We ran DFT-PBEsol on Ru2NbTi [P4/mmm] (+1% biaxial strain in the (001) plane) and found that its length of lattice vector a is 4.418 Å, its unit cell dimension c is 3.060 Å, its crystal density is 9.533 g/cm^3, its average nearest-neighbor distance is 2.687 Å, its distance from titanium to the closest atom in its first coordination shell is 2.687 Å and its maximum first-shell bond length around titanium is 2.687 Å.
We ran DFT-PBE on Li3SbTe3S [R3m] and found that its electron effective mass is 0.42 m₀.